Calculations on C9H10EuN3O9 [P-1, no. 2] with r²SCAN+rVV10 yield an onset of opposite-spin states below the top of the valence band of 0.01 eV and an energy of the other spin channel's band edge above the conduction band minimum of 3.17 eV.